{"formula": "Ir self-diffusion along the coincidence interface of Ir(111) with O-terminated α-quartz SiO2(0001)", "case": "matched at 13:4 surface cells, rotated by 13.9°, SiO2 strained by -0.4% and -0.4%", "xc": "r²SCAN", "remark": "this method missed its lab check; an idealized interface; metastable, as the host can rebuild around the defect", "diffusion activation energy along [1̄01], including any defect formation [eV]": 2.43, "diffusion activation energy along [12̄1], including any defect formation [eV]": 2.43, "activation energy difference relative to bulk diffusion, along the easiest direction [eV]": -1.90}
{"formula": "boron diffusion along the Σ5 (310)[001] symmetric tilt grain boundary in fcc rhodium", "xc": "r²SCAN", "remark": "this method missed its lab check", "diffusion activation energy along [001], including any defect formation [eV]": 1.12, "diffusion activation energy along [13̄0], including any defect formation [eV]": 0.96, "activation energy difference relative to bulk diffusion, along the easiest direction [eV]": -1.20, "activation enthalpy of s·δ·D_gb relative to volume diffusion, lowest-energy direction [eV]": -2.28}
{"formula": "C diffusion along the Σ13 (510)[001] symmetric tilt grain boundary in fcc Cu", "xc": "PBEsol", "remark": "the same calculation in r2SCAN missed its lab check", "diffusion activation energy along [001], including any defect formation [eV]": 0.63, "diffusion activation energy along [15̄0], including any defect formation [eV]": 1.51, "activation energy difference relative to bulk diffusion, along the easiest direction [eV]": -0.56, "activation enthalpy of s·δ·D_gb relative to volume diffusion, lowest-energy direction [eV]": -1.55}
{"formula": "H diffusion along the coincidence interface of Al(111) with Ti-terminated TiN(111)", "case": "matched at 13:12 surface cells, rotated by 16.1°, TiN strained by -1.7% and -1.7%", "xc": "PBEsol", "remark": "the same calculation in r2SCAN missed its lab check; an idealized interface", "diffusion activation energy along [1̄01], including any defect formation [eV]": 0.39, "diffusion activation energy along [12̄1], including any defect formation [eV]": 0.39, "activation energy difference relative to bulk diffusion, along the easiest direction [eV]": 0.22, "activation enthalpy of s·δ·D_gb relative to volume diffusion, lowest-energy direction [eV]": -0.42}
{"formula": "Mg diffusion along the coincidence interface of Cu(111) with Al-terminated α-Al2O3(0001)", "case": "matched at 13:4 surface cells, rotated by 13.9°, Al2O3 strained by -4.2% and -4.2%", "xc": "r²SCAN", "remark": "this method missed its lab check; an idealized interface; metastable, as the host can rebuild around the defect; the cell's two interfaces act on each other across the thin layer", "diffusion activation energy along [1̄01], including any defect formation [eV]": 1.74, "diffusion activation energy along [12̄1], including any defect formation [eV]": 1.74, "activation energy difference relative to bulk diffusion, along the easiest direction [eV]": -0.05, "activation enthalpy of s·δ·D_gb relative to volume diffusion, lowest-energy direction [eV]": -2.30}
{"formula": "interphase-boundary diffusion of Hf along coincidence-matched Ru(0001)/Ti-terminated TiN(111)", "case": "matched at 16:13 surface cells, rotated by 13.9°, TiN strained by 0.3% and 0.3%", "xc": "PBEsol", "remark": "the same calculation in r2SCAN missed its lab check; an idealized interface", "diffusion activation energy along [21̄1̄0], including any defect formation [eV]": 4.21, "diffusion activation energy along [011̄0], including any defect formation [eV]": 4.21, "activation energy difference relative to bulk diffusion, along the easiest direction [eV]": -0.91, "activation enthalpy of s·δ·D_gb relative to volume diffusion, lowest-energy direction [eV]": -1.20}
{"formula": "diffusion of Zn along a Σ9 (114)[11̄0] symmetrical tilt grain boundary in body-centred cubic Mo", "xc": "PBEsol", "remark": "the same calculation in r2SCAN missed its lab check", "diffusion activation energy along [11̄0], including any defect formation [eV]": 2.04, "diffusion activation energy along [221̄], including any defect formation [eV]": 2.94, "activation energy difference relative to bulk diffusion, along the easiest direction [eV]": -2.14, "activation enthalpy of s·δ·D_gb relative to volume diffusion, lowest-energy direction [eV]": -2.80}
{"formula": "C diffusion along the coincidence interface of Ir(111) with two sheets of graphene", "case": "matched at 13:16 surface cells, rotated by 13.9°, graphene strained by -0.5% and -0.5%", "xc": "r²SCAN+rVV10", "remark": "the same calculation in r2SCAN missed its lab check; an idealized interface", "diffusion activation energy along [1̄01], including any defect formation [eV]": 0.93, "diffusion activation energy along [12̄1], including any defect formation [eV]": 0.93, "activation energy difference relative to bulk diffusion, along the easiest direction [eV]": -0.68, "activation enthalpy of s·δ·D_gb relative to volume diffusion, lowest-energy direction [eV]": -2.93}